Computed values

## CdAuAgO4 (P-1)
DFT (PBEsol) results
formation energy referenced to the I41/a phases of Ag2CdO4 and Au2CdO4: -4.566 meV per atom